crystal; symmetry; theory; remark; conduction-band effective mass [m₀]
monoclinic PtSn3S4Se2Te2; No. 8; r2SCAN+D3(BJ); -; 0.42
orthorhombic ordered In0.5Ga0.5AsO4; No. 71; DFT-LDA; -; 0.20
orthorhombic ZnCdGeO4; No. 74; DFT (r2SCAN); -; 0.23
trigonal CdSrO2; No. 152; vdW-DF3-opt2; -; 0.37
tetragonal SnAlLiS4; No. 82; DFT (PBEsol); -; 0.43
tetragonal Cd5OTe4; No. 119; r2SCAN+D3(BJ); -; 0.09
rhombohedral KCsTe; No. 166; TASK; -; 0.39
tetragonal ScAgGeS4; No. 82; DFT (r2SCAN); -; 0.96
orthorhombic Pd3Rb2Se4; No. 69; DFT (PBEsol); -; 0.66
hexagonal BiMgLi; No. 186; HLE16; -; 0.05
tetragonal ordered PbS0.2Se0.6Te0.2; No. 107; MN15-L; -; 0.43
YAsV2O8; I-4m2; hybrid DFT (HSE06); -; 1.42
rhombohedral NbCsO3; No. 160; LDA (VWN); -; 1.58
monoclinic SnNa2Cl5F; No. 8; SG4; -; 0.61
monoclinic Cd2SrCs2S4; No. 12; WC; -; 0.28
monoclinic KSePS; No. 9; AM05; -; 1.23
tetragonal SnAlAgTe4; No. 82; DFT (PBEsol); -; 0.32
monoclinic Cu2TlKBr2Cl2; No. 5; hybrid DFT (HSE06); -; 0.95
CaAgSb; F-43m; r2SCAN+D3(BJ); doubtful: the gap is so narrow that the bands may be inverted; 0.39
monoclinic MgK2GeSe3S; No. 8; MS-B86bl; -; 0.76
monoclinic NbAlO4; No. 14; MVS; doubtful; 0.80
monoclinic Fr3HBrCl; No. 12; hybrid DFT (HSE06); -; 0.43
tetragonal Y2MgSiO6; No. 87; r2SCAN+D3(BJ)-ATM; -; 0.65
tetragonal Zn4SnSe5; No. 119; DFT (r2SCAN); doubtful; 0.51
tetragonal ordered Cs0.25K0.25Rb0.5NaTe; No. 107; DFT (r2SCAN); -; 0.25
trigonal ordered Rb0.5K0.5ZnP; No. 164; DFT (r2SCAN); doubtful; 0.18
PdTeO3; P21/m; LDA (VWN); -; 0.71
tetragonal AlCuI4; No. 82; hybrid DFT (HSE06); -; 0.41
NaCdPS4; I-4; DFT (PBEsol); -; 0.42
rhombohedral SrMgNF; No. 160; DFT (PBEsol); -; 0.34
monoclinic CdK2Cl4; No. 12; DFT-LDA; doubtful: it relaxed to a cell whose proportions differ from the given one's by over 8%; 0.39
trigonal ordered Cs3TeSe0.5S0.5; No. 143; DFT (PBEsol); doubtful; 0.56